Computed values

We ran TASK on a three-coordinated Si dangling-bond site (all three neighbours O) near the interface of SiO2 on a Si(111) substrate, interface model 2 (in the amorphous SiO2, 1.2 Å away from interface 1) (remark: one site in one model; a nearby site is lower; a lower state of another sort isn't counted; the same calculation in HSE06 missed its lab check) and found that its U_eff (q = 0) is 1.94 eV. We ran HISS on interstitial O in amorphous In-Ga oxide (In:Ga = 1:1) (at a site where it rests at charge 0 as a peroxide ion, with O bonded to Ga at 1.91 Å, In at 2.34 Å, and O bonded to In at 2.13 Å, In at 2.28 Å) (remark: a learned potential made the glass; not checked against measurements, and a related check on crystals missed; a single hole may be bound too weakly; one site in one model; includes a lasting rearrangement of the glass) and found that its effective correlation energy U is -0.63 eV. When interstitial H near the interface of Si4O5N2 on Si(001) (2.5 Å into the Si from interface 2, bonded to 2 Si at charge +1, bonded to 1 Si at charge -1) is calculated with hybrid DFT (HSE06) (remark: one site in one model; its depth differs with its charge; this method missed its lab check), the U_eff (q = 0) is -0.17 eV. When a +2 charged peroxide defect (self-trapped holes) in amorphous In2O3 (localized within a few Å of an O site at the valence band maximum, originally coordinated by three In at 2.06, 2.10 and 2.12 Å) is calculated with DD-PBE0 (remark: a learned potential made the glass; not checked against measurements, and a related check on crystals missed; a single hole may be bound too weakly; one site in one model; includes a lasting rearrangement of the glass), the effective correlation energy U is -0.01 eV.